Computed values

## 15R-ZnS
DFT (r2SCAN) results
avg. Bader charge (Zn): 0.97 e
avg. Bader charge (S): -0.97 e

## orthorhombic Cr₂PtO₆ (Pnnm, no. 58)
hybrid DFT (HSE06) results
magnitude of the largest Cr magnetic moment within atomic spheres: 1.86 μB

## orthorhombic TcPaSiH₂ (Cmcm, no. 63)
DFT (r2SCAN) results
Tc–H nearest-neighbor distance: 1.77 angstrom
Pa–H nearest-neighbor distance: 2.25 angstrom
Tc–Si nearest-neighbor distance: 2.61 angstrom

## cubic TaPdBa₂O₆ (Fm-3m, no. 225)
DFT (r2SCAN) results
principal component of the electric field gradient at the barium site: -0.01 ×10²¹ V/m²
principal component of the electric field gradient at the oxygen site: 8.70 ×10²¹ V/m²
EFG asymmetry (O): 0.00
absolute value of the nuclear quadrupole coupling constant of oxygen: 5.38 MHz
highest-frequency O NQR line: 1.61 MHz